DFT results

* SnPd2La2 [Immm]: HSE06 ΔH_f -1.07 eV/atom
* ZnFeLa2O6 [R-3], under an applied pressure of 5 GPa: PBEsol+SOC density of states N(E) averaged over approximately E_F ± 0.2 eV 0.551 states/eV per atom, highest spin magnetic moment among all atomic sites 1.680 Bohr magnetons, largest orbital moment magnitude on any atom 0.064 Bohr magnetons
* Be4Te3O [P-43m]: WC (remark: doubtful: it includes the strain energy of another functional's geometry) ΔH_f -0.60 eV/atom
* NbZr2LuO8 [I-4]: PBEsol average volume per atom 11.3 A^3/atom
* Sn3ZrSSe7 [P3m1]: optB88-vdW average volume per atom 26.6 A^3/atom
* Li2TiSe3 [Imm2]: WC calculated E_g (direct) 1.730 eV
* Zn3HgSnS3Te2 [Cm]: MACE-MPA-0+D3(BJ) (machine-learned potential) (remark: without LO-TO splitting) top zone-centre optical mode 306 cm^-1
* ZrSnO4 [I41md]: PET-OMAD-S (machine-learned potential) transverse elastic wave velocity in the polycrystal 3.300 km/s, Debye temperature from elastic constants 475.9 K
* CoAlLi2O4 [P2/m]: HSE06 ΔH_f -2.30 eV/atom
* InB4NAs4 [R3m]: PET-MAD-S 1.6 (machine-learned potential) c44 67.58 GPa, ν (Hill average) 0.209, polycrystalline longitudinal elastic wave velocity v_l 6.660 km/s, transverse elastic wave velocity in the polycrystal 4.038 km/s, Debye temperature from elastic constants 549.5 K
* α-KrF2 [I4/mmm]: r2SCAN+D3(BJ) calculated band gap 3.52 eV
* CdTe, +1.6% axial strain in the [110] direction: MACE-MPA-0 (machine-learned potential) lowest q = 0 optical phonon frequency ν_opt (minus sign if imaginary) 121.0 cm^-1
* ordered HfS0.5Se0.5Te [Pm]: optB88-vdW ΔH_f -1.27 eV/atom
* InGaAl4N3P3 [Cm], +3% uniaxial strain along [100], other dimensions held: SevenNet-l3i5 (machine-learned potential) (remark: without LO-TO splitting) top zone-centre optical mode 616 cm^-1
* W2InCsO8 [P-3m1], (10-10) plane strained biaxially by -3%, remaining dimensions unchanged: SevenNet-l3i5 (machine-learned potential) energy relative to the unstrained structure 6.041 meV per atom, average in-plane stress (σ_xx + σ_yy)/2 (tensile > 0) -1.583 GPa
* ordered In0.5Ga1.5PBi [Amm2]: GAM density of states N(E) averaged over approximately E_F ± 0.4 eV 0.191 states/eV per atom